Crystal	Symmetry	Case	Theory	Result
ordered Ta₀.₅Nb₀.₅N	Imm2, no. 44	under biaxial strain of +2.4% in the (001) plane	DFT-PBEsol	d_max from Nb to its first coordination shell 2.259 angstrom; perpendicular strain ε⊥ along the (001) normal -1.296 %
NbW₃S₅Se₃	Pm, no. 6	under biaxial strain of +1.5% in the (001) plane	PBE+D3(BJ)	d_max from Nb to its first coordination shell 2.568 angstrom; perpendicular strain ε⊥ along the (001) normal -0.507 %
K₂SbNbO₆	Pmm2, no. 25	under biaxial strain of -2% in the (100) plane	DFT-PBEsol	d_max from Nb to its first coordination shell 2.005 angstrom; perpendicular strain ε⊥ along the (100) normal 0.797 %
Nb₂CSi	Pmmn, no. 59	under 6 GPa	DFT-PBE	d_max from Nb to its first coordination shell 2.366 angstrom; ΔV/V0 -2.998 %
Nb₄CN₃	Cmmm, no. 65	-	DFT (r2SCAN)	d_max from Nb to its first coordination shell 2.296 angstrom
monoclinic AlNbO₄	-	-1.2% [100] uniaxial strain	DFT-PBEsol	d_max from Nb to its first coordination shell 2.301 angstrom; average strain perpendicular to the loading direction 0.343 %
NbO₂	C2/m, no. 12	under biaxial strain of -1.2% in the (100) plane	DFT (r2SCAN)	d_max from Nb to its first coordination shell 2.543 angstrom; perpendicular strain ε⊥ along the (100) normal 1.259 %
ZrNb₇	P2/m, no. 10	under biaxial strain of -2.25% in the (100) plane	DFT-PBEsol	d_max from Nb to its first coordination shell 3.349 angstrom; perpendicular strain ε⊥ along the (100) normal 3.508 %
TiNb₅C₃N₃	Cm, no. 8	under biaxial strain of -1.6% in the (010) plane	DFT-PBE	d_max from Nb to its first coordination shell 2.268 angstrom; perpendicular strain ε⊥ along the (010) normal 1.091 %
NbMoSn₂S₈	Pmm2, no. 25	-	PBE+D3(BJ)	d_max from Nb to its first coordination shell 2.473 angstrom
ordered NbAs₀.₂₅P₀.₇₅	C2, no. 5	under biaxial strain of -1% in the (010) plane	DFT-PBEsol	d_max from Nb to its first coordination shell 2.565 angstrom; perpendicular strain ε⊥ along the (010) normal 0.998 %
Nb₈C₃N₅	Amm2, no. 38	+1.5% [010] uniaxial strain	DFT-PBEsol	d_max from Nb to its first coordination shell 2.267 angstrom; average strain perpendicular to the loading direction -0.245 %
ZrTaNb₄N₆	C2/m, no. 12	under 5 GPa	DFT (r2SCAN)	d_max from Nb to its first coordination shell 2.363 angstrom; ΔV/V0 -1.587 %
HfZrNb₂N₄	Pmm2, no. 25	-	DFT (r2SCAN)	d_max from Nb to its first coordination shell 2.252 angstrom
Nb₃W₂Mo₂	Fmm2, no. 42	under biaxial strain of +0.75% in the (001) plane	DFT (r2SCAN)	d_max from Nb to its first coordination shell 3.323 angstrom; perpendicular strain ε⊥ along the (001) normal -0.908 %
TaNbO4	Cmmm	at 4 GPa	DFT-PBE	d_max from Nb to its first coordination shell 2.079 angstrom; ΔV/V0 -1.580 %